First-principles data

- ordered Ge0.5Si0.5O2 (space group Cc), +1% biaxial strain in the (100) plane: r²SCAN (remark: doubtful) hole eff. mass (directional harmonic avg.) 7.981 m_0
- Cd3ZnTe2Se2 (space group Cmm2), +1.5% uniaxial strain along [010], other dimensions held: revPBE+D3 hole eff. mass (directional harmonic avg.) 0.187 m_0
- cadmium tungsten molybdenum oxide (Cd2WMoO8) (space group P2): TASK (remark: doubtful) hole eff. mass (directional harmonic avg.) 1.088 m_0
- pyrite-type PtP2 (space group Pa-3): LDA hole eff. mass (directional harmonic avg.) 0.221 m_0
- Pb2HfTiO6 (space group P4/mmm): PBEsol hole eff. mass (directional harmonic avg.) 0.423 m_0
- MgLu2O4 (space group I4/mmm): r²SCAN (remark: doubtful) hole eff. mass (directional harmonic avg.) 1.352 m_0
- Cu2ScAlO4 (space group P-3m1): LDA (remark: doubtful) hole eff. mass (directional harmonic avg.) 1.058 m_0
- Hf3ZrS3Se5 (space group P3m1), +2.4% biaxial strain in the (0001) plane: PBE+D3(BJ) hole eff. mass (directional harmonic avg.) 0.340 m_0, strain-induced change in total energy 11.86 meV/atom, direction-averaged in-plane stress σip (positive for tension) 3.315 GPa
- AlB3N4 (space group Imm2), at 1 GPa: PBE+D3(BJ) (remark: doubtful) hole eff. mass (directional harmonic avg.) 1.121 m_0
- cadmium metastannate (space group R32), +2% biaxial strain in the (11-20) plane: PBE (remark: doubtful: the gap is so narrow that the bands may be inverted) hole eff. mass (directional harmonic avg.) 1.465 m_0
- magnesium scandium gallium oxide (Mg2ScGa3O8) (space group Cm), +1.5% biaxial strain in the (001) plane, other dimensions held: PBE (remark: doubtful) hole eff. mass (directional harmonic avg.) 1.066 m_0
- Cd3ZnSe4 (space group P3m1), -0.75% biaxial strain in the (0001) plane: PBEsol hole eff. mass (directional harmonic avg.) 0.172 m_0, strain-induced change in total energy 0.991 meV/atom, direction-averaged in-plane stress σip (positive for tension) -0.667 GPa